Computed values

formula, space group, system, theory, remark, result
K3SbS4, Cmc21, -, DD-RSH-CAM with spin-orbit coupling, -, calculated band gap 4.6 eV
LuPrO3 perovskite, -, -, DFT-HSE06, 4f levels left out, calculated least direct gap 6.17 eV; calculated band gap with spin-orbit coupling 6.01 eV
Zn3HgS4, P-43m, -, r2SCAN+rVV10, -, density 5.25 g/cm³; energy above competing phases 27 meV/atom; cohesive energy 3.03 eV/atom
chalcopyrite InLiTe2, I-42d, (100)-oriented surface, DFT-r2SCAN, perhaps lowered by a distortion, surface energy 0.4 J/m2